| compound | symmetry | theory | hole effective mass mh* harmonically averaged over directions [m₀] |
|---|---|---|---|
| potassium indium antimonide KInSb | C2/m, #12 | r²SCAN | 0.516 |
| K2Al2SeS3 | Cm, #8 | r²SCAN | 0.731 |
| Ga2Se2Te | I41md, #109 | AM05 | 0.435 |
| barium strontium magnesium sulfide Ba2SrMgS4 | P2/m, #10 | r²SCAN | 0.582 |